Computed values

La6PtSb2 (P-62m)
functional: r2SCAN+rVV10
μ_0M_s: 0.037 T
spin polarization of the density of states at the Fermi level: -18 %

NiPt$_{12}$Cu$_{6}$ (#148)
functional: r2SCAN
μ_0M_s: 0.055 T
spin polarization of the density of states at the Fermi level: -9 %

Ti5Te (P-62m)
functional: r2SCAN
μ_0M_s: 0.015 T
spin polarization of the density of states at the Fermi level: 3 %

K$_{3}$Sr$_{2}$UO$_{6}$ (#12)
functional: r2SCAN+U
μ_0M_s: 0.055 T